1. reduced-density amorphous InGaZnO4 (ρ = 5.24 g cm⁻³), Zn atom (bonded to 4 O at 1.92 to 2.01 Å), defect-free, quenched sample 3: r2SCAN with semicore states (remark: such values missed their lab check; a learned potential made the glass) ⁶⁷Zn NMR quadrupolar coupling parameter C_Q 39.2 MHz